Within LDA, Sn2Pb2Ge4SeS7 [Cm] (remark: doubtful: it includes the strain energy of another functional's geometry) is found to have a mixing enthalpy with respect to Pm SnPbGe2Se4 and Pm SnPbGe2S4 of 7.967 meV atom⁻¹. Within LDA, SnPbGe2Se3S [Cm, monoclinic] (remark: doubtful: it includes the strain energy of another functional's geometry) is found to have a mixing enthalpy with respect to Pm SnPbGe2Se4 and Pm SnPbGe2S4 of 11.85 meV atom⁻¹.